DFT results

[HSE06 ΔSCF on r²SCAN+rVV10 geometries] hydroxylated monoclinic ZrO2 (-111) facet with 4.5 μ-OH groups per nm², surface Zr atom (bonded to 7 O, and to O of the adsorbate; 1.7 Å below the adsorbate-free surface's top heavy atom) beside adsorbed atomic O, adsorption density 0.75 nm⁻² (remark: its lab check passed, but had no case like this; its calibration, in a metal, may not carry over; a bond of the surface opens; less sure for a transition metal in a compound): Zr 3d5/2 binding energy (referenced to the vacuum level of the adsorbate-free surface, calibrated to one measured line) = 186.32 eV